DFT results

According to r²SCAN molecular dynamics, the recoil ejection of W from the surface of W(110) surface with θ_O = 0.5 ML in threefold hollow sites and (2×1) order (W launched straight out along the surface normal, E_recoil = 14.23 eV, 10×W-W + 2×W-O bonds, 1.14 Å under the highest atom, A = 1.13 nm², T = 0 K, one run) has an instantaneous E_k of W in the surface-normal direction at 139.83 fs of 1.49 eV, an instantaneous E_k of W in the surface-normal direction at 184.65 fs of 0.91 eV, an instantaneous E_k of W in the surface-normal direction at 244.14 fs of 0.57 eV and an instantaneous E_k of W in the surface-normal direction at 313.14 fs of 0.46 eV.